DFT results

Compound	Symmetry	Method	Remark	Energy of mixing from CaBiO2I and CaBiO2Br in the Cmcm structure [meV/atom]
monoclinic Ca<sub>4</sub>Bi<sub>4</sub>O<sub>8</sub>I<sub>3</sub>Br	Cm	r²SCAN50	doubtful: it includes the strain energy of another functional's geometry	2.915